Simulation summary

* CaGa4NiPd2(10-10) surface (space group R-3m, No. 166), 3.6 Å thick film: HISS (remark: doubtful: it includes the strain energy of another functional's geometry) E_surf 1.3 J m⁻²
* Al2Ga2MgO8Zn (space group Imm2, No. 44): PBEsol compression modulus 189 GPa
* Al11CaRh (space group P-1, No. 2), neutral point defect C(i), vs. pure elements, 26 atoms/cell: HSE06 (remark: doubtful: it includes the strain energy of another functional's geometry) E_form 0.3 eV
* AsHfPZr (space group P6_3mc, No. 186), point defect Sb(P), site fraction 1/8: r2SCAN lattice parameter a 3.774 Å, c-axis length 12.67 Å, ⟨d_NN⟩ (dopant site, 6-fold coordination) 2.783 Å, atomic volume change ΔΩ/Ω_0 2.329 %
* CaCoSi(100) surface (space group P4/nmm, No. 129), 17.4 Å thick film: HSE06 calculated energy band gap 0.0 eV
* HfMoO4 (space group I4_1/amd, No. 141), neutral point defect Xe(i), vs. pure elements, 24 atoms/cell: r2SCAN+rVV10 (remark: doubtful) E_form 11.8 eV
* InN2Y3 (space group P6_3/mmc, No. 194), point defect Bi(Y) (3-fold site), site fraction 1/18: HSE06 ΔE_sub 2.6 eV
* P2Ru2Sc(100) surface (space group I4/mmm, No. 139), 6.0 Å thick film: PBEsol E_surf 2.2 J m⁻²